Computed values

PBEsol run on InBPAs (Pmm2, orthorhombic) finished: G_Hill = 41.44 GPa, VRH Young's modulus = 107.7 GPa